Calculated properties

Task: estimate the r2SCAN+rVV10 result for Rb2BaCeS4 (Imma).
Answer: electron m* (∥ a) 8.0 m0

Q: What does r²SCAN give for Sc4OsCl4 (C2/c)?
A: The electron effective mass at 23° from the normal to the ab plane is 3.4 m0, the electron effective mass along the b axis is 5.0 m0 and the effective mass of electrons at an angle of 5° to [10−1] is 6.4 m0.

Q: What does r2SCAN+rVV10 give for Cd2GeCl6 (P-31m)?
A: The mn* parallel to the (001) plane is 0.57 m0 and the electron effective mass along the c axis is 0.67 m0.

Q: What does r²SCAN give for LaInTeO6 (P-31c)?
A: The mn* parallel to the (001) plane is 0.49 m0 and the electron effective mass along the c axis is 0.59 m0.

Q: What does r2SCAN+rVV10 give for Rb2TcBr4Cl2 (I4/mmm)?
A: The mn* parallel to the (001) plane is 3.1 m0 and the electron effective mass along the c axis is 1.9 m0.

Q: What does r2SCAN+rVV10 give for SrSn2GeBr8 (P2/m)?
A: The electron effective mass along the b axis is 0.64 m0, the electron effective mass at 4° from the normal to the ab plane is 0.71 m0 and the electron effective mass at 4° from the a axis is 1.4 m0.

Q: What does r²SCAN give for Ga2Ge2O7 (C2/m)?
A: The electron m* (∥ a) is 0.28 m0, the electron effective mass perpendicular to the ab plane is 0.29 m0 and the electron effective mass along the b axis is 0.30 m0.

Task: estimate the r²SCAN result for Eu2MgWO6 (I4/m).
Answer: mn* parallel to the (001) plane 2.5 m0 and electron effective mass along the c axis 1.4 m0